Simulation summary

crystal & case & theory & remark & As-H bond length (charge state 0) [Å] & harmonic As-H stretch wavenumber (charge state 0) [cm-1] & anharmonic As-H stretch wavenumber (charge state 0) [cm-1] & harmonic As-D stretch wavenumber (charge state 0) [cm-1] & anharmonic As-D stretch wavenumber (charge state 0) [cm-1] \\
\hline
H-decorated dangling bond on an As atom bonded to two Ga and one In near the interface between Al$_2$O$_3$ and the In$_{0.5}$Ga$_{0.5}$As(110) substrate & 0.6 Å beneath interface 1 in In$_{0.5}$Ga$_{0.5}$As, upper (110) In$_{0.5}$Ga$_{0.5}$As–Al$_2$O$_3$ interface & DFT-r2SCAN & one site in one model; this method missed its lab check & 1.516 & 2171 & 2107 & 1546 & 1513 \\